Simulation summary

Compound	Symmetry	System	Theory	Remark	Result
BN	F-43m	V migration by the interstitial mechanism, zinc-blende, charge +2, unpaired electrons: 3	HSE	If the spin changes on the way, to 1 unpaired electrons, the barrier in r2SCAN could be as low as 1.42 eV; If the spin changes on the way, to 1 unpaired electrons, the barrier in HSE06 could be as low as 1.44 eV	migration barrier for 3D diffusion 2.03 eV
La₃Ni₄Al₂ (001)	C2/m, monoclinic	outermost layer La, subsurface Ni	r²SCAN	-	shift of the outer La atoms toward the vacuum, relative to the slab midplane 0.07 Å
monoclinic zirconia	P2₁/c, monoclinic	complex formed by a N-on-O substitution and a missing O atom	r²SCAN	N_O–v_O(+6) may not be converged	Eb (N_O⁺⁴ + v_O⁺² → (N_O–v_O)⁺⁶, positive means attraction) -0.68 eV
chromium(II) orthosilicate (Cr₂SiO₄)	Fddd, orthorhombic	neutral missing Si atom, silicon-rich environment	r2SCAN+U	-	Δμ_tot 0.0 μB